Calculated properties

CsRbBi2O5 [P1]; DD-r2SCANH; calculated Eg^dir 2.934 eV
tetragonal Ag12NiIn3 [P4/mmm]; DFT (r2SCAN); mean atomic volume 18 A^3/atom
AgNi8CuSn2 [P3m1]; AM05 (remark: doubtful: it includes the strain energy of another functional's geometry); E_form 0.0 eV atom⁻¹
IrRhNi2Al4 [R-3m]; DFT (LDA); E_form -0.9 eV atom⁻¹
hexagonal VScO3 [P6_3/mmc]; DFT (r2SCAN); magnetic moment per atom 0.4 Bohr magnetons per atom
triclinic AlIn2Se3 [P1], +1.2% uniaxial strain parallel to [010]; HSE06+D3; lattice parameter a 6.799 Å; b 6.875 Å; lattice constant c 8.802 Å; crystallographic density Dx 4.781 g/cm3; nearest-neighbor distance averaged over all atoms 2.495 Å; smallest first-neighbour distance of aluminum 2.412 Å
chalcopyrite CdGeP2 [I-42d]; DFT (r2SCAN); bulk elastic modulus 74 GPa
monoclinic LaSc3As4Se4 [Pm], ε_biax = +1.5% in the (010) plane; PET-MAD-S 1.6 (machine-learned potential); mean atomic volume 22 A^3/atom
tetragonal Ir3Si [I4/mcm], ε_biax = -1% in the (110) plane; OFR2 (remark: doubtful: the average over energy may be far from the value at the Fermi level itself, and can even change the other way); DOS within ~0.2 eV of EF 0.578 states/eV per atom
tetragonal FePb4 [P4/mcc]; hybrid DFT (HSE06); spin polarization near EF -8.50 %; max. atomic spin moment ms 3.131 Bohr magnetons
monoclinic CSe2 [C2/c]; r2SCAN+D3(BJ); mean atomic volume 30 A^3/atom
trigonal Fe6BN2 [P-31m], pressurized to 15 GPa; PBEsol+SOC; magnetic moment per atom 0.9 Bohr magnetons per atom